| Compound | Case | Functional | Remark | O 1s binding energy shift in the initial-state approximation, relative to the O mean in the pristine film [eV] | O 1s binding energy shift without final-state effects, relative to the same atom in the absence of the defect [eV] |
|---|---|---|---|---|---|
| amorphous In-Zn oxide (In:Zn = 1:5) | O atom (bonded to 4 Zn; 3.63 Å from the defect) at interstitial H (charge -1; as a hydroxyl; nearest metals Zn at 2.4 Å, Zn at 2.5 Å, Zn at 2.5 Å, Zn at 2.6 Å and Zn at 2.7 Å) | r2SCAN | not checked against measurements; a learned potential made the glass; metals trap two of the electrons, and in HSE06 such forms are almost never as stable as charge +1; includes a lasting rearrangement of the glass; without the cell's charged background, about 0.2 eV higher per unit of positive charge; with the core hole its sign may differ | -0.63 | -0.68 |
| underdense amorphous InGaZnO4 of density 5.24 g/cm³ | O atom (bonded to 2 In and 2 Zn; 2.97 Å from the defect) at an O vacancy holding one H (charge +1; as H on metal; the missing O was bonded to 2 In and 1 Ga; nearest metals In at 2.0 Å, Ga at 2.0 Å, In at 2.1 Å, Ga at 3.0 Å and In at 3.5 Å) | r2SCAN | not checked against measurements; a learned potential made the glass; without the cell's charged background, about 0.2 eV higher per unit of positive charge; with the core hole its sign may differ | 0.65 | 0.20 |
| a-InGaZnO (In:Ga:Zn = 1:1:4) | O atom (bonded to 1 In and 3 Zn; 3.63 Å from the defect) at an O vacancy holding one H (charge -1; as H on metal; the missing O was bonded to 1 Ga and 2 Zn; nearest metals Ga at 1.9 Å, Zn at 2.0 Å, Zn at 2.5 Å, Zn at 3.5 Å and Zn at 3.6 Å) | r2SCAN | not checked against measurements; a learned potential made the glass; metals trap two of the electrons, and in HSE06 such forms are almost never as stable as charge +1; includes a lasting rearrangement of the glass; without the cell's charged background, about 0.2 eV higher per unit of positive charge; with the core hole its sign may differ | -0.06 | 0.23 |
| amorphous indium gallium oxide with an atomic In:Ga ratio of 3:1 | O atom (of a hydroxyl; neighbours In at 2.14 Å (which has 5 O), In at 2.21 Å (5 O), In at 2.54 Å (6 O); H at 1.002 Å; 1.0 Å from the defect) at interstitial H (charge -1; as a hydroxyl; nearest metals In at 2.4 Å, In at 2.5 Å, In at 2.6 Å, Ga at 2.9 Å and In at 2.9 Å) | r2SCAN | not checked against measurements; a learned potential made the glass; it may ionize in a larger cell; metals trap two of the electrons, and in HSE06 such forms are almost never as stable as charge +1; without the cell's charged background, about 0.2 eV higher per unit of positive charge; with the core hole its sign may differ | 0.41 | -0.10 |
| a-InGaZnO (In:Ga:Zn = 1:3:2) | O atom (bonded to 1 In and 2 Ga; 3.41 Å from the defect) at an O vacancy holding one H (charge +1; as H on metal; the missing O was bonded to 2 In, 1 Ga and 1 Zn; nearest metals Ga at 1.7 Å, In at 2.1 Å, In at 2.6 Å, Zn at 2.6 Å and Ga at 3.7 Å) | r2SCAN | not checked against measurements; a learned potential made the glass; without the cell's charged background, about 0.2 eV higher per unit of positive charge; with the core hole its sign may differ | -0.14 | 0.09 |
| amorphous indium zinc oxide with an atomic In:Zn ratio of 1:1 | O atom (bonded to 2 In and 1 Zn; to 3 In and 1 Zn without the defect; 3.77 Å from the defect) at interstitial H (charge -1; as H on metal; nearest metals Zn at 1.6 Å, Zn at 1.8 Å, In at 2.6 Å, In at 2.8 Å and Zn at 3.2 Å) | r2SCAN | not checked against measurements; a learned potential made the glass; usually not the lowest form at this charge; includes a lasting rearrangement of the glass; without the cell's charged background, about 0.2 eV higher per unit of positive charge; with the core hole its sign may differ | -0.31 | -0.17 |
| amorphous In-Ga-Zn oxide (In:Ga:Zn = 2:3:1) | O atom (bonded to 2 Ga and 1 Zn; to 1 In and 2 Ga without the defect; 3.13 Å from the defect) at an O vacancy holding one H (charge -1; as H on metal; the missing O was bonded to 2 In and 1 Ga; nearest metals Ga at 1.8 Å, In at 2.2 Å, In at 2.2 Å, Ga at 3.4 Å and In at 3.5 Å) | r2SCAN | not checked against measurements; a learned potential made the glass; it may ionize in a larger cell; metals trap two of the electrons, and in HSE06 such forms are almost never as stable as charge +1; includes a lasting rearrangement of the glass; without the cell's charged background, about 0.2 eV higher per unit of positive charge; with the core hole its sign may differ | -0.55 | -0.29 |
| a-InGaZnO (In:Ga:Zn = 2:1:3) | O atom (bonded to 2 Ga and 2 Zn; 3.50 Å from the defect) at an O vacancy (charge +2; the missing O was bonded to 1 In, 1 Ga and 2 Zn; nearest metals Zn at 1.8 Å, In at 2.1 Å, Zn at 2.5 Å, Ga at 2.7 Å and Zn at 3.1 Å) | r2SCAN | not checked against measurements; a learned potential made the glass; includes a lasting rearrangement of the glass; without the cell's charged background, about 0.2 eV higher per unit of positive charge; with the core hole its sign may differ | 0.72 | 0.29 |